Computed values

When FeCo2Sn (P4/mmm) (+1.6% biaxial strain in the (001) plane, other dimensions held) is calculated with optPBE-vdW, the density of states within about 0.2 eV of the Fermi level is 0.693 states/eV per atom, the mean Fermi velocity is 2.928 10⁵ m/s, the spin polarisation near the Fermi level is -39.95 %, the largest spin moment on one atom is 2.890 μB, the energy relative to the unstrained cell is 5.928 meV/atom and the mean in-plane stress, positive in tension is 4.559 GPa.